| compound | symmetry | functional | remark | result |
|---|---|---|---|---|
| Ta(110)/AgInS2(101) interface | - | r2SCAN+rVV10 with HSE06 band edges | this method failed a lab check: a barrier's change between two metals on one substrate | electron Schottky barrier -0.0593 eV; hole Schottky barrier 1.51 eV |
| Bi12GeO20(110)/Tm2O3(110) heterointerface | - | r2SCAN+rVV10 with HSE06 band edges | 4f levels left out | valence band discontinuity ΔEv (positive if higher in the film) 0.669 eV; conduction band discontinuity ΔEc (positive if higher in the film) -1.60 eV |
| Sc5Zr3N8 | R-3m | the RPA on formation and cohesion (on r2SCAN's orbitals) | from hcp Zr | ΔEf^RPA -2.02 eV/atom |
| ordered MgSiAs0.5P1.5 | C2 | HSE06 with spin-orbit coupling where it matters, at 300 K | - | electron density-of-states effective mass (HSE06) 0.34 m0 |
| Ag2F(10-10)/CuInS2(101) interface | - | r2SCAN+rVV10 | - | shortest nearest-neighbour distance across the interface 2.05 angstrom; interface dipole -0.435 eV |
| Ni2Ge(001)/Cu2HgGeS4(110) interface | - | r2SCAN+rVV10 with HSE06 band edges | this method failed a lab check: a barrier's change between two metals on one substrate | electron Schottky barrier 0.311 eV; hole Schottky barrier 0.772 eV |
| bcc W(110)/hexagonal MoS2(0001) interface | - | r2SCAN+rVV10 | this method failed a lab check: work of separation | work per unit area to separate the interface into two free surfaces 1.58 J/m² |
| NbB2(11-20)/TiSi(001) interface, coincidence cell 2 | - | r2SCAN+rVV10 | - | work per unit area to separate the interface into two free surfaces 3.15 J/m²; shortest nearest-neighbour distance across the interface 2.04 angstrom; work function of the film minus that of the substrate 0.885 eV |
| Fm-3m CaO(100) on Fd-3m ZnAl2S4(110) | - | r2SCAN+rVV10 with HSE06 band edges | - | valence band discontinuity ΔEv (positive if higher in the film) 0.362 eV; conduction band discontinuity ΔEc (positive if higher in the film) 2.26 eV |
| BeO(0001)B/hexagonal MoS2(0001) heterointerface, coincidence cell 2 | - | r2SCAN+rVV10 with HSE06 band edges | - | valence band discontinuity ΔEv (positive if higher in the film) -1.90 eV; conduction band discontinuity ΔEc (positive if higher in the film) 6.24 eV |
| TiN(001) on top of Zr-terminated SrZrO3(010) | - | r2SCAN+rVV10 | - | interface spacing 2.11 angstrom |
| Ru7B3(11-20)/BeO2H2(001) interface | - | r2SCAN+rVV10 with HSE06 band edges | this method failed a lab check: a barrier's change between two metals on one substrate | electron Schottky barrier 2.86 eV; hole Schottky barrier 4.75 eV |